Computed values

| Compound | Space group | Theory | Incompressibility [GPa] |
|---|---|---|---|
| Cs4BaCaH8 | P4/nmm | r2SCAN meta-GGA | 14 |